Computed values

Crystal	Symmetry	Case	Functional	Remark	Result
In3AsSb2	P1	Ge substituting for In (next to 3 As, 2 In and 1 Sb), 1 in 18	DFT-PBEsol	-	density of states within about 0.4 eV of the Fermi level 0.368 states/eV per atom
B<sub>3</sub>P<sub>2</sub>Sb	No. 156	neutral boron antisite on the phosphorus site (B<sub>P</sub>) (site 4 of 4), 48 atoms per supercell, pure elements as reference	OFR2	doubtful: it includes the strain energy of another functional's geometry	formation energy 2.55 eV